Computed values

r2SCAN+rVV10 gives CaPd₄O₈ [R3̄m] ((0001) biaxial strain, ε = -3%) a computed band gap of 0.00 eV.

HSE06+D3(BJ) gives Pd₃TiTeSe₇ [Cm] (at the lattice parameters of Pt₃TiTeSe₇) a computed band gap of 0.00 eV.

PBEsol gives SrIr₂In₉ [P6/mmm] a computed band gap of 0.00 eV.

mBJ predicts that CS₂ [P4₂/mnm] (under an applied pressure of 1.5 GPa) has a computed band gap of 2.93 eV.

LDA gives WTiSn₂Se₈ [C2/m] a computed band gap of 0.00 eV.

LC-ωPBE predicts that Sb₄O₂S₂TeSe [P1̄] (ordered, space group P1̄, 67% unlike pairs) has a computed band gap of 5.58 eV.

r2SCAN predicts that Hf₂TaVSi₄ [Pmm2] has a computed band gap of 0.00 eV.

rMS-RPBEl gives CeGa [Cmcm] ((001) biaxial strain, ε = +1%) a computed band gap of 0.00 eV.